DFT results

MoC (molybdenum monocarbide) [P6̄m2], Ge dissolved, chemical potentials bounded by the elemental phases or spontaneous vacancy formation, competing compounds not considered by DFT-r2SCAN (remark: this method missed its lab check) → Q (V_C mechanism, equilibrium, Mo-rich, from the most stable site) 4.33 eV, equilibrium activation energy for diffusion by the C vacancy mechanism, relative to its most stable site (C-rich limit) 4.76 eV